Q: What does PET-OMAD-S (machine-learned potential) give for NbRuIrCu in Pmmm (under biaxial strain of +2.4% in the (001) plane)?
A: The E_strained − E_unstrained is 16.81 meV per atom and the average in-plane normal stress (+ tensile, − compressive) is 7.728 GPa.

Task: estimate the SevenNet-l3i5 (machine-learned potential) result for PdNiSb4 in P4/mmm (remark: without LO-TO splitting).
Answer: ω_max(Γ) 114 cm^-1